Calculations on Al2PAs (space group F-43m) with DFT-r2SCAN (remark: doubtful: it includes the strain energy of another functional's geometry) yield a total energy with respect to the R3m-ordered phase of -0.006 meV/atom.
Calculations on Al2CO (space group P-4m2) with PBE+D3(BJ) yield a total energy with respect to the R3m-ordered phase of -169.1 meV/atom.
Calculations on Zn2SSe (space group Ima2) with optB88-vdW yield a total energy with respect to the R3m-ordered phase of -1.370 meV/atom.
With DFT-PBEsol, we obtain for GaAlAs2 (space group Ima2) (remark: doubtful: it includes the strain energy of another functional's geometry) a total energy with respect to the R3m-ordered phase of 0.558 meV/atom.